Computed values

* cubic lead titanate: DFT-PBE calculated band gap E<sub>g</sub> 1.70 eV